First-principles data

optB88-vdW on rev-vdW-DF2 geometries run on bare Cu(111), ordered monolayer of the sulfonic acid C6H6O3S (R-SO3H → RSO3* + ½ H2, R = phenyl), 5.21 molecules per nm², 2 per cell (remark: not checked against measurements; noisy by about 0.05 eV) finished: substrate work function before coating = 5.08 eV
optB88-vdW on rev-vdW-DF2 geometries run on bare W(110), ordered monolayer of the thiol C6H6S (R-SH → RS* + ½ H2, R = phenyl), 3.54 molecules per nm², 1 per cell (remark: not checked against measurements; noisy by about 0.05 eV) finished: substrate work function before coating = 5.05 eV
optB88-vdW on rev-vdW-DF2 geometries run on clean (100) facet of TiN, ordered monolayer of the sulfonic acid C12H26O3S (R-SO3H → RSO3* + ½ H2, R = dodecyl), 1-molecule cell, 3.74 molecules/nm² (remark: not checked against measurements; noisy by about 0.05 eV) finished: substrate work function before coating = 3.20 eV
optB88-vdW on rev-vdW-DF2 geometries run on bare (110)-oriented molybdenum surface, ordered monolayer of the thiol C12H26S (R-SH → RS* + ½ H2, R = dodecyl), 2-molecule cell, 4.09 molecules/nm² (remark: not checked against measurements; noisy by about 0.05 eV) finished: substrate work function before coating = 4.86 eV
rev-vdW-DF2 run on bare (111)-oriented gold surface, ordered monolayer of the thiol C7H8S (R-SH → RS* + ½ H2, R = benzyl), 1-molecule cell, 3.43 molecules/nm² (remark: not checked against measurements; without the herringbone reconstruction) finished: substrate work function before coating = 5.46 eV
optB88-vdW on rev-vdW-DF2 geometries run on bare Ru(0001), ordered monolayer of the phosphonic acid C12H11O3P (R-PO(OH)2 → RPO3H* + ½ H2, R = biphenyl-4-yl), 4.54 molecules per nm², 2 per cell (remark: not checked against measurements; noisy by about 0.05 eV) finished: substrate work function before coating = 5.32 eV
optB88-vdW on rev-vdW-DF2 geometries run on bare (0001)-oriented cobalt surface, ordered monolayer of the phosphonic acid C11H23O3P (R-PO(OH)2 → RPO3H* + ½ H2, R = undec-10-enyl), 1-molecule cell, 3.17 molecules/nm² (remark: not checked against measurements; noisy by about 0.05 eV) finished: substrate work function before coating = 5.24 eV